* c-Si: DFT-HSE06 calculated bandgap 1.18 eV; vs expt.: band gap = 1.1 eV (bulk)
* 2H-WSe2 in P63/mmc, -1.2% biaxial strain in the (0001) plane: optB88-vdW calculated bandgap 1.07 eV; vs expt.: unstrained WSe2 (P63/mmc): band gap = 1.2 eV (indirect)